First-principles data

Task: estimate the HISS result for F on O's site next to a vacancy of O in α-quartz SiO2 (P3221) (net spin 1 μB at charge 0 and 0 μB at charge -1, in a metastable form at charge -1).
Answer: offset ΔQ of the potential energy curve minima for charge states 0 and -1 2.66 amu^½ Å and max. atomic displacement, 0/-1 0.34 Å

Task: estimate the r2SCAN result for Fe in an interstitial position in α-Al₂O₃ (R3̄c) (total magnetic moment 1 μB for q = -1 and 2 μB for q = -2) (remark: one charge is never the lowest (negative U); the spin is unsure).
Answer: offset ΔQ of the potential energy curve minima for charge states -1 and -2 6.06 amu^½ Å and max. atomic displacement, -1/-2 0.64 Å